Simulation summary

amorphous Ga-Zn oxide (Ga:Zn = 1:2), Zn atom (bonded to 3 O at 1.84 to 1.99 Å), defect-free, quenched sample 6 | r²SCAN (remark: such values missed their lab check; a learned potential made the glass) | C_Q(⁶⁷Zn) 45.1 MHz | asymmetry parameter η of the electric field gradient tensor 0.56
amorphous oxide of Ga and Zn in the atomic ratio 1:1, Zn atom (bonded to 4 O; 3.65 Å from the defect) at an O vacancy holding two H (charge +2; as one H on metal and a hydroxyl; the missing O was bonded to 2 Ga and 1 Zn; nearest metals Ga at 1.7 Å, Ga at 1.9 Å, Zn at 2.3 Å, Zn at 2.7 Å and Ga at 3.4 Å) | r²SCAN (remark: such values missed their lab check; a learned potential made the glass) | C_Q(⁶⁷Zn) 13.8 MHz | asymmetry parameter η of the electric field gradient tensor 0.57
amorphous Ga-Zn oxide (Ga:Zn = 2:1), Zn atom (bonded to 3 O; to 4 O without the defect; 3.69 Å from the defect) at an O vacancy holding one H (charge -1; as H on metal; the missing O was bonded to 2 Ga and 1 Zn; nearest metals Zn at 1.8 Å, Ga at 1.8 Å, Ga at 2.4 Å, Ga at 3.0 Å and Ga at 3.2 Å) | r²SCAN (remark: such values missed their lab check; a learned potential made the glass; it may ionize in a larger cell; metals trap two of the electrons) | C_Q(⁶⁷Zn) 36.4 MHz | asymmetry parameter η of the electric field gradient tensor 0.54
amorphous In-Zn oxide (In:Zn = 1:2), Zn atom (bonded to 4 O; 3.40 Å from the defect) at interstitial H (charge +1; as a hydroxyl; nearest metals Zn at 2.5 Å, In at 2.6 Å, Zn at 2.6 Å, Zn at 2.6 Å and In at 3.0 Å) | LAK on r2SCAN geometries (remark: such values missed their lab check; a learned potential made the glass; includes a lasting rearrangement of the glass) | C_Q(⁶⁷Zn) 19.8 MHz
amorphous In-Zn oxide (In:Zn = 1:3), Zn atom (with a share of the trapped electrons; neighbours O at 1.98, 2.03 and 2.08 Å; nearest metal Zn at 2.49 Å; 2.49 Å from the defect) at interstitial H (charge -1; as a hydroxyl; nearest metals Zn at 2.2 Å, Zn at 2.4 Å, Zn at 2.5 Å, Zn at 2.5 Å and Zn at 2.6 Å) | HSE06 on r2SCAN geometries (remark: such values missed their lab check; a learned potential made the glass; it may ionize in a larger cell; metals trap two of the electrons, and in HSE06 such forms are almost never as stable as charge +1) | C_Q(⁶⁷Zn) 32.2 MHz | asymmetry parameter η of the electric field gradient tensor 0.28
amorphous Ga-Zn oxide (Ga:Zn = 1:5), Zn atom (bonded to 4 O at 1.94 to 2.07 Å), defect-free, quenched sample 3 | r²SCAN (remark: such values missed their lab check; a learned potential made the glass) | C_Q(⁶⁷Zn) 33.3 MHz | asymmetry parameter η of the electric field gradient tensor 0.36
amorphous oxide of In and Zn in the atomic ratio 1:5, Zn atom (bonded to 4 O at 1.90 to 2.04 Å), melt-quench model no. 6, without defects | HSE06 on r2SCAN geometries (remark: such values missed their lab check; a learned potential made the glass) | C_Q(⁶⁷Zn) 19.9 MHz
non-crystalline In–Ga–Zn oxide with [In]:[Ga]:[Zn] = 1:3:6, Zn atom (bonded to 4 O; 3.80 Å from the defect) at interstitial H (charge -1; as a hydroxyl; nearest metals Zn at 2.2 Å, Zn at 2.4 Å, Ga at 2.4 Å, Zn at 2.7 Å and Zn at 2.8 Å) | HSE06 on r2SCAN geometries (remark: such values missed their lab check; a learned potential made the glass; metals trap two of the electrons, and in HSE06 such forms are almost never as stable as charge +1; includes a lasting rearrangement of the glass) | C_Q(⁶⁷Zn) 27.3 MHz
non-crystalline In–Ga–Zn oxide with [In]:[Ga]:[Zn] = 1:1:2, Zn atom (bonded to 4 O; 2.52 Å from the defect) at interstitial H (charge -1; as a hydroxyl; nearest metals Zn at 2.5 Å, Ga at 2.5 Å, Zn at 2.6 Å, Ga at 2.7 Å and Zn at 2.8 Å) | r²SCAN (remark: such values missed their lab check; a learned potential made the glass; metals trap two of the electrons, and in HSE06 such forms are almost never as stable as charge +1; includes a lasting rearrangement of the glass) | C_Q(⁶⁷Zn) 12.1 MHz | asymmetry parameter η of the electric field gradient tensor 0.49
amorphous In-Ga-Zn oxide (In:Ga:Zn = 2:1:3), Zn atom (bonded to 4 O; 3.10 Å from the defect) at an O vacancy holding one H (charge +1; as H on metal; the missing O was bonded to 1 In, 1 Ga and 1 Zn; nearest metals Zn at 1.9 Å, In at 2.2 Å, In at 3.0 Å, Zn at 3.1 Å and Zn at 3.1 Å) | HSE06 on r2SCAN geometries (remark: such values missed their lab check; a learned potential made the glass; includes a lasting rearrangement of the glass; the sign means little, as η is near 1) | C_Q(⁶⁷Zn) -18.2 MHz
non-crystalline In–Ga–Zn oxide with [In]:[Ga]:[Zn] = 1:1:4, Zn atom (bonded to 5 O; to 4 O without the defect; 2.55 Å from the defect) at interstitial H (charge -1; as a hydroxyl; nearest metals Zn at 2.3 Å, Zn at 2.5 Å, Zn at 2.5 Å, Zn at 2.6 Å and Zn at 2.9 Å) | HSE06 on r2SCAN geometries (remark: such values missed their lab check; a learned potential made the glass; metals trap two of the electrons, and in HSE06 such forms are almost never as stable as charge +1; includes a lasting rearrangement of the glass) | C_Q(⁶⁷Zn) 18.7 MHz
amorphous In-Ga-Zn oxide (In:Ga:Zn = 3:2:1), Zn atom (bonded to 4 O; to 5 O without the defect; 2.12 Å from the defect) at an O vacancy holding one H (charge +1; as H on metal; the missing O was bonded to 2 In, 1 Ga and 1 Zn; nearest metals Ga at 1.8 Å, Zn at 2.1 Å, In at 2.2 Å, In at 2.5 Å and In at 3.4 Å) | r²SCAN (remark: such values missed their lab check; a learned potential made the glass) | C_Q(⁶⁷Zn) 18.0 MHz | asymmetry parameter η of the electric field gradient tensor 0.63
non-crystalline In–Ga–Zn oxide with [In]:[Ga]:[Zn] = 1:3:2, Zn atom (bonded to 4 O; 2.97 Å from the defect) at an O vacancy holding one H (charge +1; as H on metal; the missing O was bonded to 1 Ga and 3 Zn; nearest metals Zn at 1.9 Å, Zn at 1.9 Å, Ga at 2.4 Å, Zn at 3.0 Å and Ga at 3.4 Å) | r²SCAN (remark: such values missed their lab check; a learned potential made the glass) | C_Q(⁶⁷Zn) 35.9 MHz | asymmetry parameter η of the electric field gradient tensor 0.69
amorphous oxide of In and Zn in the atomic ratio 1:1, Zn atom (bonded to 4 O at 1.98 to 2.08 Å), melt-quench model no. 5, without defects | r²SCAN (remark: such values missed their lab check; a learned potential made the glass; the sign means little, as η is near 1) | C_Q(⁶⁷Zn) 15.8 MHz | asymmetry parameter η of the electric field gradient tensor 0.94